* beta-Si3N4 (P63/m), C on Si's site next to P on Si's site, charge 0, C1 symmetry, local vibrational mode: the 2nd highest of 4, mostly of atoms other than the defect's P and C, in a phonon gap: RPBE at r²SCAN's lattice (remark: its lab check passed, but had no case like this) harm. freq. 829 cm^-1
* wurtzite-structure ZnO with 16.7% of its cation sites occupied by Cd, stress-free, one quasi-random Zn40Cd8O48 cell, lowest unconstrained path found for polarization reversal in 48 formula units: LDA (remark: not checked against measurements) polarization switching barrier 59.7 meV per formula unit
* an isolated pair of neutral Cl and Zr atoms, lowest electronic state found, relative to the separate atoms: scalar-relativistic LDA (remark: not checked against measurements) interatomic potential energy U(r) at r = 0.6 Å 721.8 eV, interatomic potential energy U(r) at r = 0.7 Å 448.8 eV, interatomic potential energy U(r) at r = 0.8 Å 288.4 eV, interatomic potential energy U(r) at r = 0.9 Å 185.3 eV, interatomic potential energy U(r) at r = 1 Å 118.6 eV, interatomic potential energy U(r) at r = 1.1 Å 76.24 eV
* amorphous InGaZnO4 of low density (5.24 g/cm³), In atom (with a share of the trapped electrons; neighbours O at 2.15, 2.29, 2.31 and 2.54 Å; nearest metal In at 2.86 Å; 3.44 Å from the defect) at interstitial H (charge -1; as a hydroxyl; nearest metals In at 2.6 Å, Zn at 2.6 Å, Ga at 3.0 Å, Ga at 3.0 Å and Ga at 3.1 Å): HSE06 on r²SCAN geometries (remark: such values missed their lab check, which had only other elements; a learned potential made the glass; metals trap two of the electrons, and in HSE06 such forms are almost never as stable as charge +1) ¹¹⁵In nuclear quadrupole coupling constant (C_Q) -398 MHz, ηQ 0.76
* a-In-Ga-O (cation ratio In:Ga = 1:5), In atom (neighbours O at 2.06, 2.09, 2.16, 2.17, 2.27 and 2.29 Å; nearest metal Ga at 2.92 Å; 6.08 Å from the defect) at an O vacancy holding one H (charge 0; as H on metal; the missing O was bonded to 3 Ga; nearest metals Ga at 1.8 Å, Ga at 2.1 Å, Ga at 2.3 Å, Ga at 3.2 Å and Ga at 3.3 Å): LAK on r²SCAN geometries (remark: a learned potential made the glass; it may ionize in a larger cell; this form is never the stable one in HSE06) s-orbital spin population in the atom's PAW sphere 0.002 electrons, p component of the local spin magnetization in the PAW sphere 0.000 electrons, d-orbital spin population in the atom's PAW sphere 0.000 electrons
* the Ru vacancy on Al-terminated CsCl-type RuAl(100), ideal cut, lowest-energy termination: r²SCAN + transition-state theory with r²SCAN vibrations (remark: this method missed its lab check on pure metals' adatoms; uses lower magnetic states in which it wasn't relaxed) log10 of the single-defect diffusivity in cm² s⁻¹ at 300 °C -24.2, log10 of the surface mass-transport diffusivity δD (cm³/s) at 100 °C, stoichiometric crystal -64.2, log10 of the surface mass-transport diffusivity δD (cm³/s) at 300 °C, stoichiometric crystal -44.6, log10 of the surface mass-transport diffusivity δD (cm³/s) at 400 °C, stoichiometric crystal -39.2
* h-boron nitride (P63/mmc, no. 194), (H_i–H_i) defect complex, at the measured lattice, charge +1, spin 1/2, about Cs symmetry, nucleus: B with 1 H at 1.34 Å and 3 N at 1.46 to 1.56 Å, 1.34 Å from the atom with the most spin: HSE06 (remark: this charge is never the stable one; in a test radical the isotropic part was over 25% off the all-electron value) isotropic hyperfine parameter a for ¹¹B -10.9 MHz, ¹¹B anisotropic hyperfine constant b (A∥ = a + 2b) 11.8 MHz
* clean (0001) surface of the α polymorph of Al2O3, reaction H2S → SH* + H* (dissociative adsorption), 1.37 nm² cell: r²SCAN+rVV10 transition-state interatomic distance of the H–O bond made in the reaction 1.46 angstrom, transition-state interatomic distance of the S–Al bond made in the reaction 2.39 angstrom, R(H-S) in the transition-state geometry, bond broken 1.52 angstrom, lower limit of the transition-state imaginary frequency 329 cm^-1
* clean Mo(110), reaction MoO2Cl2 → MoO2Cl* + Cl* at a full inhibitor layer of trimethoxy(phenyl)silane (bound by SiPh(OMe)3 → SiC9H13O3* + ½ H2; 1.3 per nm²), less one molecule per cell,, 1.54 nm² cell: optB88-vdW//r²SCAN+rVV10 (remark: not checked against measurements) final-state energy with products adsorbed, relative to reactants at infinite separation -5.05 eV
* formation of Al(SiCl3)(CH3)2 from Al(CH3)2Cl and SiCl2 via gas-phase insertion: collision-limit rate theory on ωB97M-V//ωB97X-D3(BJ) (remark: this method missed its lab check on rates; no saddle was found, and the real rate may be far lower; may be far slower at low pressure) log10 k∞ at 100 °C (upper limit, k∞ in cm³ molecule⁻¹ s⁻¹) -9.5, log10 k∞ at 200 °C (upper limit, k∞ in cm³ molecule⁻¹ s⁻¹) -9.5, log10 k∞ at 300 °C (upper limit, k∞ in cm³ molecule⁻¹ s⁻¹) -9.7, log10 k∞ at 400 °C (upper limit, k∞ in cm³ molecule⁻¹ s⁻¹) -10.2
* the reaction Al(CH2CHCH2)I* → AlI* + CH2CHCH2* on Al/Co-terminated CoAl(110): r²SCAN+rVV10//rev-vdW-DF2 (remark: the same calculation in rev-vdW-DF2 missed its lab check; an earlier saddle may be higher; the slab's lower magnetic state isn't used) activation energy from the adsorbed reactant 0.37 eV
* gas-phase dissociation SbH2(tBu) → SbH(tBu) + H: CCSD(T)//ωB97X-D3(BJ) (remark: not checked against measurements) bond strength (BDE, 0 K) 2.80 eV
* gaseous GeMe2Br⁺, singlet, cation of: bromodimethylgermanium: ωB97X-D3(BJ) Ge–C interatomic distance (central atom to ligand) 1.908 angstrom, interatomic distance d(Ge-Br) 2.208 angstrom, ∠Br–Ge–C 116 °, θ_C-Ge-C 128 °
* Al at the coincidence interface of Mo(110) with bcc Ta(110), one solute atom per 0.63 nm², matched at 9:8 surface cells, rotated by 19.5°, Ta strained by 1.1% and 1.1%: RPBE (remark: the same calculation in r2SCAN missed its lab check; an idealized interface, with no sites tried inside the Ta; an atom of the conductor has entered the other material) Rice-Wang embrittlement energy per solute atom, signed negative for embrittlers and positive for cohesion enhancers, solute ending up on the Ta fracture surface -0.55 eV
* gas-phase reaction RuO4 + Si(OOH)(OSiH3)3 → RuO3(OOSi(OSiH3)3)(OH), second reactant: a molecular model of a hydroperoxide; surface modeled: silica: PBE0-D3(BJ)//ωB97X-D3(BJ) (remark: not checked against measurements; a species has a lower, rearranged form) heat of reaction ΔH at 298 K 60.4 kJ/mol
* otherwise H-covered Si(110), reaction SiH4(g) → SiH3* + H* (dissociative adsorption) at two bonded surface atoms (bare Si and bare Si), 1.25 nm² cell: rev-vdW-DF2//r²SCAN+rVV10 (remark: not checked against measurements) E_ads of the unreacted molecule (negative = bound) -0.33 eV, ΔE_rxn from the separated reactants to the product -2.13 eV